## CsSr3Mg7Al9N16 in P1, (3-10) surface
r²SCAN results
remark: may be polar
surface energy: 1.27 J/m2

## Zn3Al6SiP4Se8 in I-4, (105) surface
r²SCAN results
remark: may be polar
surface energy: 0.72 J/m2

## tetragonal intermetallic ZrPtAu(101) in P-4m2
r²SCAN results
surface energy: 1.72 J/m2

## cubic chromium beryllium carbide (CrBe31C16) in I-43m, (110)-oriented surface
r²SCAN results
surface energy: 1.97 J/m2

## orthorhombic intermetallic Ti4AgGa7Al4(111) in Immm
r²SCAN results
surface energy: 1.01 J/m2

## Na3AgSn2S6 in C2/m, (130) surface
r2SCAN+rVV10 results
surface energy: 0.56 J/m2

## monoclinic strontium ruthenium tantalum oxide (Sr2RuTaO6) in P21/c, (110)-oriented surface
r²SCAN results
remark: may be polar
surface energy: 1.36 J/m2

## trigonal intermetallic MgAg2(0001) in P-3m1
r²SCAN results
surface energy: 0.95 J/m2

## rhombohedral As5 O12 Y3(3-2-12) in R3
r²SCAN results
remark: perhaps lowered by a distortion
surface energy: 0.69 J/m2

## Be3ReO2(OH)N2 in Pm, (001) surface
r2SCAN+rVV10 results
surface energy: 0.82 J/m2

## Sc2Zr2Ge3Se in Cmcm, (010) surface
r²SCAN results
surface energy: 0.37 J/m2

## orthorhombic ordered Rb0.5K0.5LaS2(010) in Pnma
r2SCAN+rVV10 results
remark: may be polar
surface energy: 1.24 J/m2